DFT results

I3 P3 Sb4 in Pm, No. 6, at p = 4 GPa
functional: DFT (PBEsol)
average DOS within approximately ±0.4 eV of the Fermi level: 0.257 states/eV per atom

Hf1 Se8 Sn3 in Pm-3m, No. 221, at p = 8 GPa
functional: PW91
average DOS within approximately ±0.4 eV of the Fermi level: 0.659 states/eV per atom

B6N5Sb in Cm
functional: GFN1-xTB (tight binding)
average DOS within approximately ±0.4 eV of the Fermi level: 0.083 states/eV per atom

Ag1 As2 Cu1 Se2 in Pmn21, No. 31, in the AgCuAs2S2 lattice
functional: r2SCAN+D4
average DOS within approximately ±0.4 eV of the Fermi level: 0.106 states/eV per atom

C1 Nb2 in Pnma, No. 62, +1.6% axial strain in the [010] direction
functional: WC
average DOS within approximately ±0.4 eV of the Fermi level: 0.482 states/eV per atom

Mo3 Re1 S8 in P-6m2, No. 187
functional: PBE+D3(BJ)
average DOS within approximately ±0.4 eV of the Fermi level: 0.257 states/eV per atom

ordered W0.375Mo0.625N in Cm, No. 8, +0.5% axial strain in the [001] direction
functional: DFT (PBE)
average DOS within approximately ±0.4 eV of the Fermi level: 0.405 states/eV per atom
E_strained − E_unstrained: 0.323 meV per atom
uniaxial tensile stress (negative in compression): 2.731 GPa

Ir1 Ni1 Si2 Ti2 in P21/m, No. 11, +1.5% axial strain in the [001] direction
functional: DFT (r2SCAN)
remark: doubtful: the average over energy may be far from the value at the Fermi level itself, and can even change the other way
average DOS within approximately ±0.4 eV of the Fermi level: 0.608 states/eV per atom

Fe2 Ni9 Pt1 in P4/mmm, No. 123
functional: DFT (PBEsol)
average DOS within approximately ±0.4 eV of the Fermi level: 1.073 states/eV per atom
spin polarisation of the electronic states near the Fermi level: -56.14 %
maximum atom-resolved spin moment: 2.911 μ_B

Pd1 S2 in Pbca, No. 61
functional: PBE+D3(BJ)
average DOS within approximately ±0.4 eV of the Fermi level: 0.224 states/eV per atom

MnP-type NiSi in Pnma
functional: DFT (PBE)
average DOS within approximately ±0.4 eV of the Fermi level: 0.292 states/eV per atom

Fe6 Ga6 Hf1 in Immm, No. 71, under biaxial strain of +3% in the (001) plane, other dimensions fixed
functional: DFT (LDA)
average DOS within approximately ±0.4 eV of the Fermi level: 0.686 states/eV per atom
spin polarisation of the electronic states near the Fermi level: -28.84 %
maximum atom-resolved spin moment: 1.754 μ_B
E_strained − E_unstrained: 26.89 meV per atom
mean biaxial stress (tension positive): 10.73 GPa